First-principles data

RPBE predicts that Ti GB diffusion in fcc Rh (along the Σ7 (321)[-111] symmetric tilt GB) (remark: the same calculation in r2SCAN missed its lab check) has an E_m(Ti_Rh–V_Rh) along [-111] of 0.84 eV, an E_m(Ti_Rh–V_Rh) along [1-45] of 0.93 eV, an E_m(Ti_i) along [-111], interstitial or interstitialcy of 1.23 eV and an E_m(Ti_i) along [1-45], interstitial or interstitialcy of 1.23 eV. RPBE gives Ti diffusion along the coincidence interface of Rh(111) with Ti-terminated TiN(111) (matched at 16:13 surface cells, rotated by 13.9°, TiN strained by -0.4% and -0.4%) (remark: the same calculation in r2SCAN missed its lab check; an idealized interface; metastable, as the host can rebuild around the defect) an E_m(Ti_Rh–V_Rh) along [-101] of 1.84 eV and an E_m(Ti_Rh–V_Rh) along [1-21] of 1.84 eV.